Calculated properties

Formula; Space group; Case; Functional; Result
ordered W0.5Mo0.5Se2; C2/m; freestanding sheet, 1 ML; DFT (LDA); electron affinity (EA) 3.96 eV
(001) B20 nickel monosilicide surface; P2_13; 8.9 Å thick; DFT-PBEsol; "avg. NN distance rNN 2.310 Å; geometric slab thickness excluding atomic radii 7.633 Å; minimum nearest-neighbour distance 2.255 Å"